Formula & Space group & Case & Method & Remark & Result \\
\hline
indium phosphide & F-43m & zirconium replacing indium at the intrinsic stacking fault on the (111) plane, +1 charge state, referenced to the corresponding bulk site on the energetically favored side of the polar fault & r2SCAN (VASP) & not checked against measurements; uncertain by about 0.005 eV from the potential step across the fault & site energy (0.4 Å from the fault's middle towards the cation face, in hexagonal stacking) -0.069 eV; site energy (3.0 Å from the fault's middle towards the anion face, in hexagonal stacking) -0.032 eV; site energy (3.9 Å from the fault's middle towards the cation face, in cubic stacking) -0.030 eV; site energy (10.7 Å from the fault's middle towards the cation face, in cubic stacking) 0.000 eV \\
germanium & P6$_{3}$/mmc & interstitial Cu at the I3 (T2) stacking fault on (0001), charge q = +1, vs. its ground-state bulk site & PBEsol on rescaled r2SCAN geometries (VASP) & not checked against measurements; the reference site may not be converged & site energy (1.7 Å from the fault's middle, beside 6 Ge) 0.050 eV \\
silicon carbide & P6$_{3}$mc & substitutional S on the Si site at the (6,2) double Shockley stacking fault on the (0001) plane, 4H, Zhdanov notation read toward the Si face, charge state 0, relative to the same defect on the bulk cubic site & PBEsol on rescaled r2SCAN geometries (VASP) & not checked against measurements; a lower structure may be missing & site energy (0.9 Å from the fault's middle towards the anion face, in cubic stacking) -0.158 eV; site energy (1.6 Å from the fault's middle towards the cation face, in cubic stacking) -0.165 eV; site energy (4.1 Å from the fault's middle towards the cation face, in cubic stacking) -0.156 eV \\
gallium arsenide & F-43m & Sb_Ga at the (111) CTB, rotation twin, charge state 0, relative to the same site in the bulk & HSE06 on r2SCAN geometries (VASP) & not checked against measurements & site energy (1.2 Å from the fault's middle towards the anion face, in hexagonal stacking) -0.074 eV; site energy (2.0 Å from the fault's middle towards the cation face, in cubic stacking) -0.180 eV \\
scandium trialuminide & Pm-3m & W_Sc at the (111) CTB, mirror-related twin domains, vs. its bulk position & r2SCAN (VASP) & not checked against measurements; the reference site may not be converged & site energy (0.0 Å from the fault's middle, beside 12 Al) 0.043 eV; site energy (2.3 Å from the fault's middle, beside 12 Al) -0.103 eV; site energy (4.7 Å from the fault's middle, beside 12 Al) 0.071 eV \\
Ru & P63/mmc & solute Al on the (0001) surface, unreconstructed, with the A step (close-packed, with a square microfacet), on the vicinal (01-19) surface with terraces 10.5 Å wide on average, between A and B steps in turn, one Al per 8.1 Å of step, relative to Al in place of a top-layer Ru atom in the terrace's middle & RPBE on rescaled PBEsol geometries & not checked against measurements & site energy (in place of a step-edge Ru atom) -0.07 eV; site energy (in place of a top-layer Ru atom at the step's foot) 0.32 eV; site energy (attached to the step as an adatom, with the extra Ru atom at the bulk's energy) 0.12 eV; site energy (as an adatom on the terrace, with the extra Ru atom at the bulk's energy) 1.21 eV \\
silicon & P6$_{3}$/mmc & substitutional C on the Si site at the I3 (T2) (0001) stacking fault, charge state 0, relative to its bulk site & PBEsol on rescaled r2SCAN geometries (VASP) & not checked against measurements & site energy (1.2 Å from the fault's middle, in hexagonal stacking) -0.018 eV; site energy (2.0 Å from the fault's middle, in cubic stacking) -0.042 eV; site energy (4.3 Å from the fault's middle, in cubic stacking) -0.043 eV \\
gallium phosphide & F-43m & interstitial H at the (110) antiphase boundary, after lateral slip from the ideal stacking, q = +1, E − E$_{bulk}$, with E$_{bulk}$ at its most stable bulk site & r2SCAN (VASP) & not checked against measurements & site energy (0.0 Å from the fault's middle, beside 2 Ga) -0.728 eV; site energy (1.0 Å from the fault's middle, beside 1 P) -0.068 eV; site energy (1.6 Å from the fault's middle, beside 1 P) -0.104 eV; site energy (2.3 Å from the fault's middle, beside 1 P) 0.034 eV; site energy (3.0 Å from the fault's middle, beside 1 P) 0.030 eV; site energy (3.9 Å from the fault's middle, beside 1 P) 0.000 eV \\
aluminum & Fm-3m & rhodium replacing aluminum at the intrinsic stacking fault on the (111) plane, with respect to the same site in the bulk & RPBE on rescaled r2SCAN geometries (VASP) & not checked against measurements; the reference site may not be converged & site energy (1.2 Å from the fault's middle, in hexagonal stacking) 0.090 eV; site energy (3.5 Å from the fault's middle, in cubic stacking) 0.110 eV; site energy (5.8 Å from the fault's middle, in cubic stacking) -0.071 eV \\
indium antimonide & F-43m & germanium replacing antimony at the intrinsic stacking fault on the (111) plane, -1 charge state, referenced to the corresponding bulk site on the energetically favored side of the polar fault & HSE06 on r2SCAN geometries (VASP) & not checked against measurements; uncertain by about 0.005 eV from the potential step across the fault & site energy (0.5 Å from the fault's middle towards the anion face, in hexagonal stacking) 0.033 eV; site energy (3.3 Å from the fault's middle towards the cation face, in hexagonal stacking) 0.021 eV; site energy (4.3 Å from the fault's middle towards the anion face, in cubic stacking) 0.009 eV \\